DFT results

| crystal | space group | functional | remark | heat of formation [eV/atom] |
|---|---|---|---|---|
| hexagonal YbAgBi | P63mc, #186 | DFT (r2SCAN) | doubtful | -0.60 |